r2SCAN gives Hf substituting for Ru in Ru2B3 (P63/mmc) (1 in 16) a substitution energy of 0.99 eV.

MS0 gives the Na_Ga defect (site 2 of 2) in hexagonal Ga₂S₃ (1/12 substitution) (remark: doubtful: it includes the strain energy of another functional's geometry) a substitution energy of 0.39 eV.

mBEEF predicts that V substituting for Mn (14-fold site) in Mn3Au4 (I4/mmm) (1 in 15) (remark: not the ground state; doubtful: it includes the strain energy of another functional's geometry) has a substitution energy of 0.19 eV.

HSE06 gives the Ge_C defect in MnCO₃ (#13) (1/6 substitution) (remark: not the ground state; doubtful: the cell isn't fully relaxed) a substitution energy of 1.17 eV.

HSE06 gives the P_S defect (site 2 of 2) in CdHgS₂ (#33) (1/16 substitution) (remark: doubtful: it includes the strain energy of another functional's geometry) a substitution energy of 2.42 eV.

r2SCAN gives N substituting for S in MnS (Cmc21) (1 in 16) (remark: doubtful: it includes the strain energy of another functional's geometry) a substitution energy of 7.24 eV.

r2SCAN predicts that Cl substituting for S (site 3 of 5) in Hf3S5Te (P3m1) (1 in 20) (remark: doubtful: it includes the strain energy of another functional's geometry) has a substitution energy of 0.19 eV.

r2SCAN gives the Be_Al defect (site 1 of 3) in InGa₄Al₃As₈ (#6) (1/6 substitution) a substitution energy of 1.22 eV.

PET-OMat-S (machine-learned potential) predicts that the Pd_Co defect (next to 8 Si) in VCo₃Si₅ (#119) (1/12 substitution) has a substitution energy of 0.27 eV.

PET-OMat-S (machine-learned potential) gives the As_Te defect in Cu₂CdSnSe₂Te₂ (#42) (1/8 substitution) a substitution energy of 0.57 eV.

PBEsol predicts that the Hf_Ni defect in NiAl₂O₄ (#141) (1/4 substitution) (remark: doubtful) has a substitution energy of -4.94 eV.

vdW-DF predicts that the Sn_In defect (site 2 of 3) in In₅GaN₆ (#3) (1/10 substitution) (remark: doubtful: it includes the strain energy of another functional's geometry) has a substitution energy of 0.57 eV.

PET-MAD-S 1.6 (machine-learned potential) gives the Zn_Cd defect (site 1 of 3) in Cd₃Hg₅Se₈ (#6) (1/6 substitution) a substitution energy of -0.09 eV.

HSE06 gives K substituting for La (next to 2 As, 1 Sb and 3 Te) in La6Sb2AsTe3 (P-1) (1 in 18) a substitution energy of 1.59 eV.

r²SCAN+SOC predicts that the S_C defect (site 1 of 4) in Hf₅ZrC₄N₂ (#156) (1/16 substitution) (remark: doubtful: it includes the strain energy of another functional's geometry) has a substitution energy of 1.18 eV.

r2SCAN predicts that the In_Ge defect in Hf₂TiGeO₈ (#65) (1/4 substitution) has a substitution energy of 1.55 eV.